Simulation summary

Q: What does scalar-relativistic MP2 give for the Cr + Ta system (two neutral atoms in free space) (lowest state found, referenced to the free atoms) (remark: not checked against measurements; lacks spin-orbit coupling, which matters here; less sure, as one determinant describes the pair poorly; far from CCSD(T), as second order isn't enough)?
A: The interaction energy (1.4 Å apart) is 2.209 eV, the interaction energy (1.5 Å apart) is -4.808 eV and the interaction energy (1.6 Å apart) is -8.701 eV.

Q: What does scalar-relativistic ωB97M-V give for an isolated pair of neutral Be and K atoms (lowest electronic state found, relative to the separate atoms) (remark: not checked against measurements)?
A: The interaction energy (0.3 Å apart) is 835.6 eV, the interaction energy (0.35 Å apart) is 584.5 eV, the interaction energy (0.4 Å apart) is 421.2 eV, the interaction energy (0.45 Å apart) is 312.9 eV, the interaction energy (0.5 Å apart) is 239.7 eV and the interaction energy (0.6 Å apart) is 152.4 eV.

Q: What does scalar-relativistic LDA give for the Ni + Nb system (two neutral atoms in free space) (lowest state found, referenced to the free atoms) (remark: not checked against measurements)?
A: The interaction energy (1.2 Å apart) is 33.95 eV, the interaction energy (1.3 Å apart) is 18.26 eV, the interaction energy (1.4 Å apart) is 8.767 eV, the interaction energy (1.5 Å apart) is 3.083 eV, the interaction energy (1.6 Å apart) is -0.284 eV and the interaction energy (1.8 Å apart) is -3.500 eV.

Q: What does scalar-relativistic CCSD(T) give for the B + I system (two neutral atoms in free space) (lowest state found, referenced to the free atoms) (remark: not checked against measurements)?
A: The interaction energy (0.5 Å apart) is 601.4 eV, the interaction energy (0.6 Å apart) is 351.6 eV, the interaction energy (0.7 Å apart) is 213.6 eV, the interaction energy (0.8 Å apart) is 136.1 eV, the interaction energy (0.9 Å apart) is 89.85 eV and the interaction energy (1 Å apart) is 59.82 eV.

Q: What does scalar-relativistic MP2 give for the Ca + Ru system (two neutral atoms in free space) (lowest state found, referenced to the free atoms) (remark: not checked against measurements)?
A: The interaction energy (0.7 Å apart) is 524.2 eV, the interaction energy (0.8 Å apart) is 303.2 eV, the interaction energy (0.9 Å apart) is 177.6 eV, the interaction energy (1 Å apart) is 106.6 eV, the interaction energy (1.1 Å apart) is 64.91 eV and the interaction energy (1.2 Å apart) is 39.09 eV.

Q: What does scalar-relativistic CCSD(T) give for the Be + W system (two neutral atoms in free space) (lowest state found, referenced to the free atoms) (remark: not checked against measurements; lacks spin-orbit coupling, which matters here)?
A: The interaction energy (0.7 Å apart) is 158.4 eV, the interaction energy (0.8 Å apart) is 96.02 eV, the interaction energy (0.9 Å apart) is 58.69 eV, the interaction energy (1 Å apart) is 36.43 eV, the interaction energy (1.1 Å apart) is 23.10 eV and the interaction energy (1.2 Å apart) is 15.31 eV.

Q: What does scalar-relativistic Hartree-Fock give for the Mn + Se system (two neutral atoms in free space) (lowest state found, referenced to the free atoms) (remark: not checked against measurements)?
A: The interaction energy (0.25 Å apart) is 8933.5 eV, the interaction energy (0.3 Å apart) is 5839.8 eV, the interaction energy (0.35 Å apart) is 4021.2 eV, the interaction energy (0.4 Å apart) is 2719.6 eV, the interaction energy (0.45 Å apart) is 1895.5 eV and the interaction energy (0.5 Å apart) is 1366.3 eV.

Q: What does scalar-relativistic CCSD(T) give for the Ca + Ir system (two neutral atoms in free space) (lowest state found, referenced to the free atoms) (remark: not checked against measurements; lacks spin-orbit coupling, which matters here)?
A: The interaction energy (1.6 Å apart) is 5.304 eV, the interaction energy (1.8 Å apart) is 0.580 eV and the interaction energy (2 Å apart) is -1.071 eV.

Q: What does scalar-relativistic r²SCAN give for the Si + K system (two neutral atoms in free space) (lowest state found, referenced to the free atoms) (remark: not checked against measurements)?
A: The interaction energy (0.45 Å apart) is 884.2 eV, the interaction energy (0.5 Å apart) is 657.3 eV, the interaction energy (0.6 Å apart) is 391.9 eV, the interaction energy (0.7 Å apart) is 254.4 eV, the interaction energy (0.8 Å apart) is 175.0 eV and the interaction energy (0.9 Å apart) is 121.6 eV.

Q: What does scalar-relativistic CCSD(T) give for the Be + P system (two neutral atoms in free space) (lowest state found, referenced to the free atoms) (remark: not checked against measurements)?
A: The interaction energy (0.3 Å apart) is 700.1 eV, the interaction energy (0.35 Å apart) is 499.1 eV, the interaction energy (0.4 Å apart) is 360.5 eV, the interaction energy (0.45 Å apart) is 264.2 eV, the interaction energy (0.5 Å apart) is 196.6 eV and the interaction energy (0.6 Å apart) is 114.6 eV.

Q: What does scalar-relativistic ωB97M-V give for the Ni + Kr system (two neutral atoms in free space) (lowest state found, referenced to the free atoms) (remark: not checked against measurements)?
A: The interaction energy (2 Å apart) is 1.288 eV, the interaction energy (2.2 Å apart) is 0.583 eV, the interaction energy (2.4 Å apart) is 0.271 eV, the interaction energy (2.6 Å apart) is 0.142 eV and the interaction energy (2.8 Å apart) is 0.085 eV.

Q: What does scalar-relativistic ωB97M-V give for the Mn + Br system (two neutral atoms in free space) (lowest state found, referenced to the free atoms) (remark: not checked against measurements)?
A: The interaction energy (0.6 Å apart) is 808.5 eV, the interaction energy (0.7 Å apart) is 484.5 eV, the interaction energy (0.8 Å apart) is 294.3 eV, the interaction energy (0.9 Å apart) is 180.6 eV, the interaction energy (1 Å apart) is 112.5 eV and the interaction energy (1.1 Å apart) is 71.94 eV.

Task: estimate the scalar-relativistic r²SCAN result for the Y + Os system (two neutral atoms in free space) (lowest state found, referenced to the free atoms) (remark: not checked against measurements).
Answer: interaction energy (0.8 Å apart) 616.9 eV, interaction energy (0.9 Å apart) 370.4 eV and interaction energy (1 Å apart) 223.4 eV

Task: estimate the scalar-relativistic CCSD(T) result for the Mg + Tc system (two neutral atoms in free space) (lowest state found, referenced to the free atoms) (remark: not checked against measurements).
Answer: interaction energy (1.4 Å apart) 18.38 eV, interaction energy (1.5 Å apart) 12.25 eV, interaction energy (1.6 Å apart) 8.222 eV, interaction energy (1.8 Å apart) 3.718 eV, interaction energy (2 Å apart) 1.811 eV and interaction energy (2.2 Å apart) 0.887 eV

Q: What does scalar-relativistic PBE0 give for the H + Cl system (two neutral atoms in free space) (lowest state found, referenced to the free atoms) (remark: not checked against measurements)?
A: The interaction energy (0.05 Å apart) is 3523.4 eV, the interaction energy (0.07 Å apart) is 2260.2 eV, the interaction energy (0.1 Å apart) is 1353.9 eV, the interaction energy (0.125 Å apart) is 955.1 eV, the interaction energy (0.15 Å apart) is 706.3 eV and the interaction energy (0.2 Å apart) is 427.8 eV.

Task: estimate the scalar-relativistic ωB97M-V result for the He + Sr system (two neutral atoms in free space) (lowest state found, referenced to the free atoms) (remark: not checked against measurements).
Answer: interaction energy (2.2 Å apart) 0.648 eV, interaction energy (2.4 Å apart) 0.455 eV, interaction energy (2.6 Å apart) 0.330 eV, interaction energy (2.8 Å apart) 0.238 eV, interaction energy (3 Å apart) 0.168 eV and interaction energy (3.25 Å apart) 0.104 eV